{"compound": "Tl2S", "space_group": "R-3m", "system": "spin-unpolarized", "method": "r²SCAN+rVV10", "mass density [g cm⁻³]": 8.14, "cohesive energy per atom [eV atom⁻¹]": 3.00, "D(EF) [per eV per atom]": 0.044, "observed": "Tl2S (R-3): density 8.4 g/cm³, cohesive energy 2.52 eV per atom (heats of formation)"}
{"compound": "Ag16Al15SbTe8Se24", "space_group": "P1", "system": "(112) surface", "method": "DFT-r2SCAN", "specific surface energy [J/m²]": 0.35}
{"compound": "CuSi2P3", "space_group": "Cc", "method": "DFT-r2SCAN", "V/N [Å^3/atom]": 17.8}
{"compound": "TaNaN2", "space_group": "I-42d", "system": "neutral nitrogen monovacancy (VN)", "method": "DFT-r2SCAN", "ΔM_tot per vacancy [Bohr magnetons]": 1}
{"compound": "CuRbO2", "space_group": "Cmcm", "system": "(1 0 0) face", "method": "DFT-r2SCAN", "specific surface energy [J/m²]": 0.27}
{"compound": "Ir7Tc", "space_group": "Fm-3m", "system": "(1 1 1) face, sites: 1", "method": "RPA, on RPBE's structures", "RPA adsorption energy of H2O [eV]": -0.73, "RPA adsorption energy of NH3 [eV]": -1.25, "random-phase approximation (RPA) relative adsorption energy ΔEad(H2O) − ΔEad(NH3) [eV]": 0.52}
{"compound": "LiPt2Bi4", "space_group": "R-3m", "system": "(0001) surface", "method": "r²SCAN+D4", "electron work function [eV]": 3.92}
{"compound": "Ti3Ca2O8", "space_group": "C2/m", "method": "DFT-HSE06", "total magnetic moment per atom [μ_B/atom]": 0.00}
{"compound": "Fe3MnSi4", "space_group": "R3", "system": "(10-11) face", "method": "DFT-r2SCAN", "meta-GGA (r2SCAN) adsorption energy for *H [eV]": -0.253}
{"compound": "TiSe", "space_group": "P6_3/mmc", "method": "DFT-PBEsol", "mass density [g cm⁻³]": 6.39, "ΔE vs. competing phases [meV atom⁻¹]": 51, "D(EF) [per eV per atom]": 0.63}
{"compound": "DySbTe3", "space_group": "P2/m", "method": "rev-vdW-DF2", "mass density [g cm⁻³]": 6.58}
{"compound": "Tl3LaO6", "space_group": "P21/m", "system": "(10-2) surface", "method": "DFT-r2SCAN", "remark": "may be polar", "specific surface energy [J/m²]": 0.92}